Simulation summary

## chlorine-modified monoclinic HfO₂(1̄11) (formerly bare, O substituted by 2 Cl, 5.3 per nm²), recoil ejection of HfCl3 from the surface, kick along the outward normal to the group HfCl3 as a whole, which has 3 Hf-Cl bonds to the surface and whose Hf lies 1.59 Å below the highest atom, 1.31 nm² cell at 0 K
DFT (r2SCAN) results
remark: not checked against measurements
rigid separation energy of neutral HfCl₃ from the surface (no atoms relaxed): 6.36 eV

## H-terminated Si(111) with an additional 5.2 H per nm², recoil ejection of H from the surface, kick along the outward normal to the H atom, which has 1 H-Si bond to the surface and is outermost, 1.15 nm² cell at 0 K
HSE06 on r2SCAN geometries results
remark: the same calculation in r2SCAN missed its lab check on differences between elements' cohesive energies
energy to remove a neutral H atom to infinity without relaxation: 3.81 eV

## AlN(101̄0) fully terminated with F on the top Al atoms and H on the top N atoms, one per atom, recoil ejection of F from the surface, kick along the outward normal to the F atom, which has 1 F-Al bond to the surface and is outermost, 0.93 nm² cell at 0 K
PBEsol on r2SCAN geometries results
remark: not checked against measurements
energy to remove a neutral F atom to infinity without relaxation: 7.36 eV

## initially bare TiN(100), then modified (added F: 1.4 per nm²), recoil ejection of TiF from the surface, kick along the outward normal to the group TiF as a whole, which has 5 Ti-N bonds to the surface and whose Ti lies 1.83 Å below the highest atom, 0.71 nm² cell at 0 K
PBEsol on r2SCAN geometries results
remark: not checked against measurements
rigid separation energy of neutral TiF from the surface (no atoms relaxed): 9.27 eV

## 4H-SiC(0001), with one OH on each top Si atom, recoil ejection of H from the surface, kick along the outward normal to the H atom, which has 1 H-O bond to the surface and is outermost, 0.98 nm² cell at 0 K
PBEsol on r2SCAN geometries results
remark: not checked against measurements
energy to remove a neutral H atom to infinity without relaxation: 5.40 eV

## surface formed when 9.4 F atoms per nm² are added to clean Ge(100) with p(2×2) dimer buckling, recoil ejection of GeF from the surface, kick along the outward normal to the group GeF as a whole, which has 2 Ge-Ge and 2 Ge-F bonds to the surface and whose Ge lies 1.73 Å below the highest atom, 1.28 nm² cell at 0 K
r2SCAN+rVV10 on r2SCAN geometries results
remark: the same calculation in r2SCAN missed its lab check on differences between elements' cohesive energies; may be of another electronic state than r2SCAN's
rigid separation energy of neutral GeF from the surface (no atoms relaxed): 5.48 eV

## initially clean Al(110) surface with Cl at a coverage of 6.7 × 10¹⁴ cm⁻², recoil ejection of Al from the surface, kick along the outward normal to the Al atom, which has 7 Al-Al and 2 Al-Cl bonds to the surface and lies 2.08 Å below the highest atom, 0.90 nm² cell at 0 K
PBEsol on r2SCAN geometries results
remark: the same calculation in r2SCAN missed its lab check on differences between elements' cohesive energies
energy to remove a neutral Al atom to infinity without relaxation: 4.56 eV

## initially clean W(110) surface with H at a coverage of 14.2 × 10¹⁴ cm⁻², recoil ejection of H from the surface, kick along the outward normal to the H atom, which has 3 H-W bonds to the surface and is outermost, 0.85 nm² cell at 0 K
RPBE on r2SCAN geometries results
remark: the same calculation in r2SCAN missed its lab check on differences between elements' cohesive energies
energy to remove a neutral H atom to infinity without relaxation: 2.88 eV

## Si0.5Ge0.5(100)-(2×1), with one H on each dimer atom, recoil ejection of GeH from the surface, kick along the outward normal to the group GeH as a whole, which has 3 Ge-Si bonds to the surface and whose Ge lies 1.49 Å below the highest atom, 1.22 nm² cell at 0 K
DFT (r2SCAN) results
remark: not checked against measurements
rigid separation energy of neutral GeH from the surface (no atoms relaxed): 6.43 eV

## α-cristobalite SiO₂(101) with 2.4 OSiMe3 and 2.4 OH per nm², recoil ejection of Si(CH3)3 from the surface, kick along the outward normal to the group Si(CH3)3 as a whole, which has 1 Si-O bond to the surface and whose Si lies 2.25 Å below the highest atom, 1.63 nm² cell at 0 K
HSE06 on r2SCAN geometries results
remark: not checked against measurements
rigid separation energy of neutral Si(CH₃)₃ from the surface (no atoms relaxed): 5.79 eV

## initially clean Cu(111) surface with N at a coverage of 9.1 × 10¹⁴ cm⁻², recoil ejection of N from the surface, kick along the outward normal to the N atom, which has 3 N-Cu bonds to the surface and is outermost, 0.66 nm² cell at 0 K
RPBE on r2SCAN geometries results
remark: the same calculation in r2SCAN missed its lab check on differences between elements' cohesive energies
energy to remove a neutral N atom to infinity without relaxation: 5.08 eV

## a-InGaZnO₄ with each replaced O exchanged for 2 F, 3.4 per nm², starting from the bare surface, recoil ejection of GaF from the surface, kick along the outward normal to the group GaF as a whole with ligands that it shared with its neighbours, which has 2 Ga-O, 2 Ga-F and 1 F-Zn bonds to the surface and whose Ga lies 1.52 Å below the highest atom, 1.16 nm² cell at 0 K
r2SCAN+rVV10 on r2SCAN geometries results
remark: not checked against measurements; a learned potential made the glass
rigid separation energy of neutral GaF from the surface (no atoms relaxed): 10.16 eV